First-principles data

Task: estimate the HISS result for a two-dimensional (2D) nanosheet of Ac2SiBr2 [P-3m1, no. 164] (1 layer thick).
Answer: calculated band gap 1.06 eV

Q: What does vdW-DF-cx give for the (11-20) surface of RbMnVBr6 [P312] (6.7 Å film)?
A: The calculated band gap is 0.45 eV.

Q: What does GGA-PBEsol give for ordered CsK0.5Rb0.5Te3 [Cm, no. 8]?
A: The calculated band gap is 0.58 eV.

Task: estimate the HSE result for the (001) orthorhombic YPdAl surface (15.3 Å thick film).
Answer: calculated band gap 0.00 eV

Q: What does HSE give for the (11-20) ordered LaNiAs0.5P0.5 surface [P-6m2, no. 187] (4.1 Å thick film)?
A: The calculated band gap is 0.89 eV.

Task: estimate the N12-SX result for the (100) Ba4As2O surface [I4mm, no. 107] (10.1 Å thick film).
Answer: calculated band gap 0.84 eV

Task: estimate the r²SCAN result for the (010) surface of In2AlAs2Sb [Cm] (6.5 Å film).
Answer: calculated band gap 0.61 eV

Task: estimate the r²SCAN result for a film, in (11-20) orientation, of YbHg2 (thickness ~10 Å, Mg replacing the outermost Hg atoms) (remark: 4f levels left out).
Answer: calculated band gap 0.00 eV

Task: estimate the HSE result for the (100) ordered InP0.2As0.8 surface [Imm2, no. 44] (6.4 Å thick film).
Answer: calculated band gap 1.07 eV

Task: estimate the HSE result for Ba2ZnNSb [P21/m, no. 11].
Answer: calculated band gap 1.03 eV

Q: What does OFR2 give for the (100) surface of V10Mn [C2/m] (20.6 Å film)?
A: The calculated band gap is 0.00 eV.

Task: estimate the HSE result for the (001) surface of In3Se2S2 [C2/m] (19.9 Å film).
Answer: calculated band gap 0.00 eV